Computed values

HSE06 gives MnFe3Ni2 (P4mm, no. 99) a computed band gap of 0.00 eV.
PET-OMat-S (machine-learned potential) predicts that the (100) facet of FeGe2 (I4/mcm, no. 140) (film 5.8 angstroms in thickness) has a surface energy of 1.10 J/m².
HSE06 gives the (110) facet of Hf4CuZn3 (P4/mmm, no. 123) (film 4.6 angstroms in thickness) a computed band gap of 0.00 eV.
PBEsol gives the (11-20) facet of Ga3BN3P (P3m1, no. 156) (film 7.9 angstroms in thickness) an ionization potential of 5.15 eV.
r²SCAN predicts that HgZn2SSe2 (P3m1, no. 156) has a lattice constant a of 4.036 Å and a lattice constant c of 10.07 Å.
rVV10 gives a sheet of ThOI2 (R3m) (2 layers) an ionization potential of 5.87 eV.
r²SCAN gives TiNb2Al2 (P4/mbm, no. 127) a density of states within about 0.4 eV of the Fermi level of 0.725 states/eV per atom.
PBEsol gives LiVTiSe4 (Cm, no. 8) a bulk modulus of 39 GPa.
r²SCAN predicts that the (010) facet of La2GaAl5 (Amm2, no. 38) (film 13.2 angstroms in thickness) has a work function of 3.43 eV.
PBEsol predicts that V2RhGa (I4/mmm, no. 139) has an elastic constant C33 of 286.8 GPa, an elastic constant C44 of 130.2 GPa, a Poisson's ratio (Hill average) of 0.333, a longitudinal speed of sound in a polycrystal of 6.041 km/s, a transverse speed of sound in a polycrystal of 3.026 km/s and an elastic Debye temperature of 427.7 K.
OFR2 gives Ga substituting for Al in AlTaC2 (P3m1) (1 in 9) (remark: doubtful: it includes the strain energy of another functional's geometry) a substitution energy of 1.46 eV.
r2SCAN+SOC predicts that Sc3GeS2 (P-3m1, no. 164) has a density of states within about 0.4 eV of the Fermi level of 0.386 states/eV per atom.
r2SCAN+SOC predicts that P substituting for S in a sheet of NbS2 (1 in 24) has a density of states within about 0.4 eV of the Fermi level of 0.344 states/eV per atom.
PBEsol gives MnFeCo3Ni2Pd (P-1, no. 2) a density of 9.402 g/cm³, a mean distance to the nearest neighbour of 2.509 Å, a lattice constant a of 5.017 Å, a lattice constant b of 5.027 Å, a lattice constant c of 5.033 Å and a mean distance from Ni to its 12 nearest neighbours of 2.518 Å.
PBEsol predicts that an aluminum-for-cobalt substitution in LaCo2 (Fd-3m, no. 227) (1/16 substitution) has a substitution energy of -0.74 eV.
r²SCAN gives a bismuth-for-copper substitution in SrCu2O3 (Cmmm, no. 65) (1/12 substitution) a lattice constant a of 3.958 Å, a lattice constant b of 11.64 Å, a lattice constant c of 3.526 Å, a mean distance from the doped site to its 4 nearest neighbours of 2.196 Å and a change in volume per atom of 2.532 %.